With r2SCAN, we obtain for AuPd (11-20) (R-3m) (5.6 Å thick) (remark: doubtful) a N(E) within ~0.2 eV of E_F of 0.932 states/eV per atom.
Calculations on PtTe (11-20) (R-3m) (7.9 Å thick) with PBE yield a N(E) within ~0.2 eV of E_F of 0.485 states/eV per atom.
Calculations on dhcp Co (10-10) (4.3 Å thick) with PBE yield a N(E) within ~0.2 eV of E_F of 1.135 states/eV per atom, a spin polarization ratio near the Fermi energy of -72.03 % and a maximum local spin moment of 1.810 Bohr magnetons.
With PBE, we obtain for a (010)-oriented film of AuPtSn8 (about 12 Å thick, orientation given in the ordered crystal's axes, with germanium in place of the outermost tin) (remark: doubtful) a N(E) within ~0.2 eV of E_F of 0.345 states/eV per atom.
With PBEsol, we obtain for MoNbW (100) (Fmm2) (6.3 Å thick) a N(E) within ~0.2 eV of E_F of 1.396 states/eV per atom.
Calculations on LaCu2Si2 (I4/mmm) with r2SCAN+rVV10 yield a N(E) within ~0.2 eV of E_F of 0.264 states/eV per atom.
Calculations on AgTi2 (001) (I4/mmm) (5.9 Å thick) with PBE+rVV10L yield a N(E) within ~0.2 eV of E_F of 2.095 states/eV per atom.
Calculations on a (001)-oriented film of AgZr2 (approximately 12 Å thick, with Hf on the outermost Zr sites) with r2SCAN yield a N(E) within ~0.2 eV of E_F of 1.446 states/eV per atom.
With PBE, we obtain for bcc Fe (001) (Im-3m) (7.1 Å thick) (remark: doubtful) a N(E) within ~0.2 eV of E_F of 1.083 states/eV per atom.
With PW91, we obtain for InTe-II (001) (18.9 Å thick) a N(E) within ~0.2 eV of E_F of 0.471 states/eV per atom.
With r2SCAN, we obtain for a two-dimensional (2D) nanosheet of 4Hc-Se2Ta (layer number N = 1) a N(E) within ~0.2 eV of E_F of 0.773 states/eV per atom.
With PBE, we obtain for omega-phase Ti (0001) (4.7 Å thick) a N(E) within ~0.2 eV of E_F of 1.748 states/eV per atom.
Calculations on rocksalt CdSe (001) (11.5 Å thick) with PW91 (remark: doubtful) yield a N(E) within ~0.2 eV of E_F of 0.164 states/eV per atom.
With r2SCAN+D3(BJ)-ATM, we obtain for AlIn4N2Sb3 (R3m) (remark: doubtful) a N(E) within ~0.2 eV of E_F of 0.183 states/eV per atom.
With PBEsol, we obtain for Al2CoCu (110) (P4/mmm) (10.2 Å thick) a N(E) within ~0.2 eV of E_F of 0.479 states/eV per atom and a maximum local spin moment of 0.564 Bohr magnetons.
With PBE, we obtain for the (0001) surface of Pt2Si3 (P63/mmc) (6.0 Å film) (remark: doubtful) a N(E) within ~0.2 eV of E_F of 0.311 states/eV per atom.
With PBE, we obtain for C40 Si2Ta (0001) (8.7 Å thick) a N(E) within ~0.2 eV of E_F of 0.765 states/eV per atom.
Calculations on Au2InSb (P2_1/m) with WC (remark: doubtful) yield a N(E) within ~0.2 eV of E_F of 0.397 states/eV per atom.
Calculations on ordered Zr0.5Ti0.5Si2 (Amm2) with PBEsol yield a N(E) within ~0.2 eV of E_F of 0.238 states/eV per atom.
Calculations on the (0001) surface of Zr3N2 (R-3c) (7.8 Å film) with r2SCAN (remark: doubtful) yield a N(E) within ~0.2 eV of E_F of 0.442 states/eV per atom.
Calculations on the (11-20) surface of RuCuAl4 (R-3m) (8.1 Å film) with PBE yield a N(E) within ~0.2 eV of E_F of 0.459 states/eV per atom.
With r2SCAN, we obtain for L10 FeNi (110) (10.5 Å thick) a N(E) within ~0.2 eV of E_F of 0.741 states/eV per atom, a spin polarization ratio near the Fermi energy of -66.34 % and a maximum local spin moment of 3.133 Bohr magnetons.
Calculations on CoNiSi2 (Pmm2) with r2SCAN yield a N(E) within ~0.2 eV of E_F of 0.240 states/eV per atom, an average v_F of 5.250 10⁵ m/s, a spin polarization ratio near the Fermi energy of -27.59 % and a maximum local spin moment of 0.538 Bohr magnetons.
Calculations on RuPdGe2 (P21) with r2SCAN (remark: doubtful) yield a N(E) within ~0.2 eV of E_F of 0.145 states/eV per atom.
With r2SCAN+rVV10, we obtain for Cu5Ni2 (001) (C2/m) (14.9 Å thick) a N(E) within ~0.2 eV of E_F of 0.597 states/eV per atom.
Calculations on Sn4As3 (R-3m) with PBE (remark: doubtful) yield a N(E) within ~0.2 eV of E_F of 0.359 states/eV per atom.
Calculations on ordered Hf0.5Ti0.5Si (Pmn2_1) with LDA yield a N(E) within ~0.2 eV of E_F of 0.274 states/eV per atom.
Calculations on a (0001) film of Ag (about 7 Å thick) with PBE+D4 yield a N(E) within ~0.2 eV of E_F of 0.293 states/eV per atom.
Calculations on CHf2N (10-10) (P-3m1) (5.4 Å thick) with LDA yield a N(E) within ~0.2 eV of E_F of 0.737 states/eV per atom.
With PBE, we obtain for 6R-CaSi2 (11-20) (7.8 Å thick) a N(E) within ~0.2 eV of E_F of 0.293 states/eV per atom.
Calculations on C2WZr (P-6m2) with WC yield a N(E) within ~0.2 eV of E_F of 0.646 states/eV per atom and an average v_F of 3.117 10⁵ m/s.
Calculations on AgCuSn (001) (I4/mmm) (6.4 Å thick) with PBEsol (remark: doubtful: the k-mesh, or the interpolation on it, may be too coarse) yield a N(E) within ~0.2 eV of E_F of 0.230 states/eV per atom.